{"compound": "Co-Ni-In compound Co3Ni3In2", "space_group": "Fmmm, orthorhombic", "method": "SevenNet-0 (machine-learned potential)", "mean atomic volume [Å³ per atom]": 13.1}
{"compound": "Rh-Bi compound RhBi4", "space_group": "C2/m, monoclinic", "system": "neutral nitrogen interstitial, 30 atoms per supercell", "method": "r2SCAN meta-GGA", "largest displacement of a host atom [Å]": 0.378}
{"compound": "Ba4SbI5", "space_group": "C2/m, monoclinic", "method": "r2SCAN meta-GGA", "electron effective mass [m0]": 0.48}
{"compound": "tantalum titanium vanadium carbide (Ta3TiVC5)", "space_group": "I4mm, tetragonal", "method": "DFT (PBEsol)", "N(E) within ~0.2 eV of E_F [states/eV per atom]": 0.392, "Hill-averaged shear modulus G_H [GPa]": 226.2, "polycrystalline Young's modulus (Hill) [GPa]": 549.8, "elastic modulus C11 [GPa]": 617.5, "elastic modulus C12 [GPa]": 227.4, "elastic modulus C13 [GPa]": 123.9}
{"compound": "zirconium selenide (Zr3Se2)", "space_group": "I4/mmm, tetragonal", "method": "DFT (PBEsol)", "formation energy per atom [eV per atom]": -1.11}
{"compound": "tin monocarbide (SnC)", "space_group": "R-3m, rhombohedral", "system": "(11-20) face, film 5.3 angstroms in thickness", "method": "r²SCAN+rVV10", "electron work function [eV]": 3.99}
{"compound": "Ru2RhAl3", "space_group": "P4/mmm", "system": "Au substituting for Rh, 1 in 4", "method": "DFT (PBEsol)", "substitutional energy [eV]": 0.99}
{"compound": "sodium scandium silver fluoride (Na2ScAgF6)", "space_group": "R3, rhombohedral", "system": "oxygen on the fluorine site (4-fold site), substitution level 1/24", "method": "HSE06 hybrid DFT", "cell parameter a [Å]": 5.766, "cell length c [Å]": 15.30, "mean dopant-site bond length (CN = 4) [Å]": 2.245, "ΔV_atom/V_atom [%]": -0.399}
{"compound": "Ti-Ir-Ga compound Ti3Ir2Ga3", "space_group": "P-62m, hexagonal", "system": "neutral gallium-on-titanium antisite, 24-atom simulation cell, with respect to the elemental phases", "method": "r²SCAN+SOC", "remark": "doubtful: it includes the strain energy of another functional's geometry", "formation energy E_f [eV]": 1.47}
{"compound": "palladium niobium sulfide (PdNb2S6)", "space_group": "C2/m, monoclinic", "method": "rVV10", "mean atomic volume [Å³ per atom]": 20.0}
{"compound": "Mo-Ru compound MoRu", "space_group": "C2, monoclinic", "method": "r2SCAN meta-GGA", "closest atom–atom distance [Å]": 2.610}
{"compound": "yttrium cobalt silicide (YCoSi)", "space_group": "P4/nmm, tetragonal", "method": "PBEsol+DMFT", "maximum long-time d-shell magnetic moment in the paramagnetic phase [Bohr magnetons]": 0.157, "max. instantaneous d moment [Bohr magnetons]": 1.392, "quasi-particle mass in units of the bare band mass": 1.167}